Calculated properties

According to transition-state theory on rev-vdW-DF2//r²SCAN+rVV10, the reaction O-[C3H9Si]* + HfCpCl3 → O-Hf(C5H5)Cl2* + [C3H9Si]Cl (HfCpCl3 = trichloro(cyclopentadienyl)hafnium) at a full inhibitor layer of (dimethylamino)trimethylsilane (bound by SiMe3(NMe2) + H* → SiC3H9* + C2H7N; 2.5 per nm²) on amorphous HfO2 surface bearing 6.7 OH groups per nm² (10 Pa gas pressure, 1.19 nm² cell) (remark: not checked against measurements; one patch of a glass that a learned potential made; with estimated vibrations) has a log10(net TOF / s⁻¹) at 150 °C, without competing reactions of -24.4, a log10(net TOF / s⁻¹) at 250 °C, without competing reactions of -20.3 and a log10(net TOF / s⁻¹) at 350 °C, without competing reactions of -17.6.

According to optB88-vdW//r²SCAN+rVV10, the reaction Ru(acac)3 → C15H20O6Ru* + H* (by C-H scission; Ru(acac)3 = tris(acetylacetonato)ruthenium) on clean tungsten (110) surface (cell footprint 1.48 nm²) (remark: r2SCAN+rVV10 missed its lab check on barriers; a lower path may exist; crowded by its periodic images; the adsorbed molecule has a nearly broken bond) has a ΔE‡ (from the adsorbed state) of 1.74 eV.

At the transition-state theory on r²SCAN+rVV10 level, H2O adsorbed on a full inhibitor layer of pivalic acid (bound by tBuCOOH → C5H9O2* + ½ H2; 3.8 per nm²) on clean ruthenium (0001) surface (10 Pa gas pressure, 1.57 nm² cell) (remark: this method missed its lab check on layers' densities and losses) shows a base-10 logarithm of the equilibrium fractional coverage of the intact adsorbate at 250 °C, without reactions of -2.5.

At the r²SCAN+rVV10 level, the reaction [C6H6N]* + MoCl5 → Cl* + [C6H6N]MoCl4* at a full inhibitor layer of aniline (bound by aniline → C6H6N* + ½ H2; 3.9 per nm²) on clean copper (100) surface (cell footprint 1.01 nm²) (remark: not checked against measurements) shows a ΔE, separated reactants → adsorbed products of -2.14 eV.

At the transition-state theory on optB88-vdW//r²SCAN+rVV10 level, tricarbonyl(trimethylenemethane)ruthenium adsorbed on a full inhibitor layer of phenol (bound by phenol → C6H5O* + ½ H2; 5.6 per nm²), less one molecule per cell, on bare TiN(100) (1.78 nm² cell) (remark: not checked against measurements; with estimated vibrations) shows an activation energy of non-dissociative desorption at 250 °C (Arrhenius) of 0.80 eV, a log10 of the first-order rate constant for molecular desorption in s⁻¹ at 150 °C of 8.1, a log10 of the first-order rate constant for molecular desorption in s⁻¹ at 250 °C of 9.9 and a log10 of the first-order rate constant for molecular desorption in s⁻¹ at 350 °C of 11.1.

At the transition-state theory on HSE06-D3(BJ)//r²SCAN+rVV10 level, the reaction MoH2(C5H5)* + H2 → MoH3(C5H5)* + H* (with that H on an atom that held the fragment) on amorphous WO3 with 4.1 OH per nm² (a model of tungsten's native oxide), carrying the product of O-H* + MoCp2H2 → O-MoH2(C5H5)* + CpH (10 Pa gas pressure, 1.46 nm² cell) (remark: not checked against measurements; a higher saddle may lie on the way; an unconfirmed saddle; its electronic state is in doubt; one patch of a glass that a learned potential made) shows an activation energy of the reaction from the adsorbed state, from the local Arrhenius slope at 250 °C of 0.77 eV, a log10(k/s⁻¹) from the adsorbed state at 250 °C of 3.3, a log10 of the reverse rate constant in s⁻¹ at 250 °C of 1.8 and a log10 of the forward rate per site in s⁻¹ at 250 °C, ignoring the reverse reaction of -4.5.

At the transition-state theory on HSE06-D3(BJ)//r²SCAN+rVV10 level, the reaction O-H* + MoO2(acac)2 → O-MoO2(acac)* + Hacac (MoO2(acac)2 = bis(acetylacetonato)dioxomolybdenum) at a full inhibitor layer of bis(dimethylamino)dimethylsilane (bound by SiMe2(NMe2)2 + H* → SiC4H12N* + C2H7N; 1.8 per nm²) on amorphous Al2O3 with 7.2 OH per nm² (1.11 nm² cell, gas at 10 Pa) (remark: not checked against measurements; a higher saddle may lie on the way; an unconfirmed saddle; crowded by its periodic images; one patch of a glass that a learned potential made; the slab has a lower form; with estimated vibrations) shows a log10(net TOF / s⁻¹) at 150 °C, without competing reactions of -5.4, a log10(net TOF / s⁻¹) at 250 °C, without competing reactions of -5.2 and a log10(net TOF / s⁻¹) at 350 °C, without competing reactions of -5.1.

According to r²SCAN+rVV10, the reaction [C2H5O]* + MoCl5 → Cl* + [C2H5O]MoCl4* at a full inhibitor layer of ethanol (bound by EtOH → C2H5O* + ½ H2; 5.4 per nm²) on bare Co(0001) (1.47 nm² cell) (remark: not checked against measurements; the top may be a constrained point on the way into the layer) has a transition-state energy relative to the separated reactants of -1.51 eV.

At the r²SCAN+rVV10 level, the reaction [C4H9O3P]H* + Ru(EtCp)2 → [C4H9O3P]Ru(EtCp)* + EtCpH (Ru(EtCp)2 = bis(ethylcyclopentadienyl)ruthenium) at a full inhibitor layer of butylphosphonic acid (bound by BuPO3H2 → PC4H10O3* + H*; 2.8 per nm²) on wurtzite-type CoO(0001) surface with a bridging OH coverage of 5.7 nm⁻² (model of the native oxide of Co) (cell footprint 1.40 nm²) (remark: not checked against measurements) shows a ΔE, separated reactants → adsorbed products of 0.30 eV.

At the r²SCAN+rVV10 level, the reaction O-[C10H23Si]* + Ru(EtCp)2 → O-Ru(EtCp)* + [C10H23Si]EtCp (Ru(EtCp)2 = bis(ethylcyclopentadienyl)ruthenium) at a full inhibitor layer of (dimethylamino)dimethyl(octyl)silane (bound by SiMe2(nOct)(NMe2) + H* → SiC10H23* + C2H7N; 2.8 per nm²), less one molecule per cell, on amorphous SiO2 surface bearing 4.1 OH groups per nm² (cell footprint 1.45 nm²) (remark: not checked against measurements; from a constrained structure, not a true saddle; one patch of a glass that a learned potential made; the reference layer relaxed to a lower form; the slab has a lower form) shows a transition-state energy relative to the separated reactants of 4.68 eV and a ΔE‡ (from the adsorbed state) of 5.51 eV.

At the optB88-vdW//r²SCAN+rVV10 level, bis(ethylcyclopentadienyl)ruthenium adsorbed on (110)-oriented Mo with a (2×1) superstructure of O in threefold hollows (one O per two surface Mo atoms) (cell footprint 1.12 nm²) (remark: not checked against measurements) shows a molecular adsorption energy (negative if bound) of -1.17 eV.

According to transition-state theory on rev-vdW-DF2//r²SCAN+rVV10, the reaction Ru(EtCp)* + H2 → RuH(EtCp)* + H* (with that H on an atom that held the fragment) on amorphous Si3N4 with 4.3 NH2 and 4.3 NH per nm², carrying the product of N-H* + Ru(EtCp)(NC4H4) → N-Ru(EtCp)* + pyrrole (1.16 nm² cell, gas at 10 Pa) (remark: not checked against measurements; a higher saddle may lie on the way; a lower path may exist; its edge-sharing tetrahedra may be unusually reactive; one patch of a glass that a learned potential made; the precursor's own reaction is doubtful; the product can fall back, so it assumes a further step that takes 1 s; the slab has a lower form) has a log10(net TOF / s⁻¹) at 150 °C, without competing reactions of -11.0, a log10(net TOF / s⁻¹) at 250 °C, without competing reactions of -11.0, a log10(net TOF / s⁻¹) at 350 °C, without competing reactions of -11.0 and a log10(net TOF / s⁻¹) at 450 °C, without competing reactions of -11.0.

At the rev-vdW-DF2//r²SCAN+rVV10 level, the reaction O-H* + MoCl5 → O-MoCl4* + HCl at a full inhibitor layer of pyridine (bound by pyridine → C5H4N* + H*; 2.0 per nm²) on OH-terminated a-MoO3 (4.1 OH/nm²) as a model for molybdenum native oxide (cell footprint 1.46 nm²) (remark: not checked against measurements; a structure isn't fully relaxed; one patch of a glass that a learned potential made) shows a net reaction energy with reactants and products at infinite separation of -1.05 eV.

According to transition-state theory on rev-vdW-DF2//r²SCAN+rVV10 (no better than guessing on published processes), the initial uptake of MoF6 with no inhibitor on bare Mo(110) versus hydroxylated wurtzite ZnO(0001), with 5.6 bridging OH per nm² (p_precursor = 10 Pa) (remark: this method missed its lab check on sticking probabilities; first steps on ideal surfaces, not a film's selectivity; this approach missed its lab check on selectivity; uptake on Mo(110) may be too high; uptake on ZnO may be too high) has a log10[uptake rate on Mo(110) / uptake rate on ZnO] at 250 °C of 0.0, a log10[uptake rate on Mo(110) / uptake rate on ZnO] at 400 °C of 0.0 and a log10[uptake rate on Mo(110) / uptake rate on ZnO] at 550 °C of 0.0.

At the rev-vdW-DF2//r²SCAN+rVV10 level, bis(ethylcyclopentadienyl)ruthenium adsorbed on a full inhibitor layer of aniline (bound by aniline → aniline*; 1.3 per nm²) on clean iridium (111) surface (cell footprint 1.59 nm²) (remark: not checked against measurements) shows a molecular adsorption energy (negative if bound) of -1.12 eV.

At the transition-state theory on HSE06-D3(BJ)//r²SCAN+rVV10 level, bis(ethylcyclopentadienyl)ruthenium adsorbed on a full inhibitor layer of aniline (bound by aniline + OH* → C6H6N* + H2O; 3.3 per nm²), less one molecule per cell, on hydroxylated (0001) surface of hexagonal La2O3 with 10.0 OH groups per nm² (cell footprint 1.20 nm²) (remark: not checked against measurements; the slab has a lower form; the surface has many forms, and lower ones may exist; with estimated vibrations) shows an activation energy of non-dissociative desorption at 250 °C (Arrhenius) of 0.95 eV, a log10 of the first-order rate constant for molecular desorption in s⁻¹ at 150 °C of 7.0, a log10 of the first-order rate constant for molecular desorption in s⁻¹ at 250 °C of 9.1 and a log10 of the first-order rate constant for molecular desorption in s⁻¹ at 350 °C of 10.6.